When the reaction MoH2Cp2* + O* → MoH2(cyclo[CCHCHCHCH])(Cp)* + OH* on Mo(110) precovered with 6.8 O per nm² (1.75 nm² cell) is calculated with rev-vdW-DF2, the ΔZPE‡ (forward) is -0.09 eV.

We ran HSE on a pair made of B at the Si position and interstitial C in 4H-SiC (in its lowest form at each charge) (remark: not checked against measurements) and found that its lowest principal value of the force dipole tensor at defect charge q = 0 (positive when it dilates the crystal) is -6.2 eV, its intermediate eigenvalue of the elastic dipole tensor in charge state 0 (positive for lattice expansion) is -4.3 eV and its largest principal value of the elastic dipole tensor in charge state 0 (positive for lattice expansion) is 22.3 eV.

When wurtzite GaN alloyed with Be and Ge at 25% and 25% of the cation sites, respectively (stress-free, one quasi-random Ga24Be12Ge12N48 cell, uniform polarization reversal through the layered hexagonal structure) is calculated with r2SCAN+rVV10, the anion switching displacement relative to the cations (mean) is 1.240 Å and the effective charge per anion over the polarization reversal path is -2.96 e.

We ran r2SCAN ΔSCF on r2SCAN+rVV10 geometries on a surface O atom (bonded to Hf, and to W of the adsorbate; 0.1 Å above the adsorbate-free surface's top heavy atom) beside reacted WCl6 (split into Cl5W (on Hf and O) and Cl (on Hf)) on a-HfO2 (6.7 OH/nm²) (coverage 0.84 per nm²) (remark: its lab check passed, but had no case like this; one small patch, and a learned potential made the glass; other products may be lower; less sure, as electrons probably drifted into a level that the hole pulls down) and found that its E_B(O 1s) (adsorbate-free surface E_vac = 0, calibrated to one experimental line) is 536.31 eV, its ΔE_B(O 1s) relative to the substrate line is 1.96 eV and its final-state term of ΔE_B(O 1s) relative to the substrate peak is -0.41 eV.